Computed values

Crystal, Symmetry, System, Theory, Remark, Formation energy [eV per atom]
W3Mo2S10, #8, -, rVV10, -, -0.93
InSeF, #12, "two-dimensional crystal, 1-layer slab", rev-vdW-DF2, -, -1.36
Zr5RhZn4, #123, -, BEEF-vdW, doubtful: it includes the strain energy of another functional's geometry, -0.37
Pt2Ag3, #84, -, r²SCAN+SOC, doubtful: it includes the strain energy of another functional's geometry, 0.01
Nb2AsP, #8, -, DFT (r2SCAN), -, -0.95
Nb2RhCo, #123, -, DFT (r2SCAN), -, -0.19
LaCr2P2, #139, -, DFT (r2SCAN), doubtful, -0.86
Pb3Sn2S2Se3, #160, -, DFT-LDA, doubtful: it includes the strain energy of another functional's geometry, -0.47
CsTlK2S2, Pmn21, -, hybrid DFT (HSE06), doubtful: it includes the strain energy of another functional's geometry, -0.92
Ca4Pd2CuAgP4, #44, -, PET-OMat-S (machine-learned potential), -, -0.91
BaSrAl4Ge4, #65, -, hybrid DFT (HSE06), doubtful: it includes the strain energy of another functional's geometry, -0.39
LaRh2NiGa4, #166, -, DFT (PBEsol), -, -0.64